Computed values

GaN, complex formed by a Fe dopant on a Ga site and an As dopant on a N site, charge +1, spin 2, about C3v symmetry, nucleus: N with 4 Ga at 1.97 to 2.00 Å, 2.66 Å from the atom with the most spin by PBEsol on HSE06 geometries (remark: may be spin-contaminated) → isotropic ¹⁴N hyperfine coupling a 0.58 MHz, axial ¹⁴N hyperfine coupling b (A∥ = a + 2b) 0.27 MHz, quadrupole coupling eQVzz/h of ¹⁴N 0.29 MHz, net spin on the atom (in its Voronoi cell) 0.015 electrons
AlN, Cr dopant on an Al site, charge -1, spin 2, about C3v symmetry, nucleus: N with 3 Al at 1.86 Å and 1 Cr at 2.03 Å, 2.03 Å from the atom with the most spin by PBEsol on HSE06 geometries → isotropic ¹⁴N hyperfine coupling a -2.26 MHz, axial ¹⁴N hyperfine coupling b (A∥ = a + 2b) -0.60 MHz, quadrupole coupling eQVzz/h of ¹⁴N 0.60 MHz, net spin on the atom (in its Voronoi cell) 0.043 electrons
h-BN [P63/mmc], O on N's site next to O on N's site, at the measured lattice, charge +1, spin 1/2, about Cs symmetry, nucleus: N with 3 B at 1.45 Å, 3.88 Å from the atom with the most spin, mean of 2 alike by DD-PBE0 on HSE06 geometries → isotropic ¹⁴N hyperfine coupling a 0.78 MHz, axial ¹⁴N hyperfine coupling b (A∥ = a + 2b) 0.18 MHz, quadrupole coupling eQVzz/h of ¹⁴N -0.06 MHz, net spin on the atom (in its Voronoi cell) 0.003 electrons